compound, system, theory, remark, ¹¹⁵In hyperfine tensor average (Axx + Ayy + Azz)/3 [MHz], principal hyperfine parameter Aii of ¹¹⁵In (smallest in magnitude) [MHz], principal hyperfine parameter Aii of ¹¹⁵In (second largest in magnitude) [MHz], ¹¹⁵In hyperfine coupling tensor principal component (largest in magnitude) [MHz]
amorphous-phase InGaZnO4, "In atom (neighbours O at 2.04, 2.18, 2.18 and 2.22 Å; nearest metal Zn at 2.83 Å; 2.55 Å from the defect) at an O vacancy holding one H (charge 0; as H on metal; the missing O was bonded to 1 In and 3 Zn; nearest metals Zn at 1.7 Å, Zn at 1.9 Å, Zn at 2.6 Å, In at 2.7 Å and Ga at 3.2 Å)", DFT (r2SCAN), not checked against measurements; a learned potential made the glass; this method's Ga and In couplings were 30 to 70% too small in two measured radicals; the isotropic part lacks core polarization; this form is never the stable one in HSE06, 1341, 1277, 1285, 1461